Computed values

PET-OMat-S (machine-learned potential) gives Cr2PAs (space group Pmn21) a bulk modulus of 106 GPa. PET-OMAD-S (machine-learned potential) predicts that monoclinic Mg2Cd2HgSSe4 (space group #6) has a bulk modulus of 50 GPa. PET-OMAD-S (machine-learned potential) predicts that orthorhombic Al2In2AsSb3 (space group #38) has a bulk modulus of 50 GPa. PBE+D3(BJ) gives trigonal Sn2GeSe6 (space group #162) a bulk modulus of 35 GPa.